Ta3Nb2C5 (space group C2/m, No. 12), N_i[0], 30-atom cell, chemical potentials of the pure elements
functional: GGA-PBEsol
formation energy: 3.69 eV

beta-Ge3N4 (space group P63/m), Bi substituting for Ge, 1 in 12
functional: GGA-PBEsol
remark: doubtful
total magnetic moment per cell: 0.500 Bohr magnetons
maximum local spin moment: 0.070 Bohr magnetons

(100) Nb2Mo3 surface (space group C2/m, No. 12), 19.4 Å slab
functional: rev-vdW-DF2
E_vac − EF: 3.83 eV

PaN (space group Fm-3m), Ta substituting for Pa, 1 in 27
functional: r²SCAN
DOS near EF (about ±0.4 eV): 0.653 states/eV per atom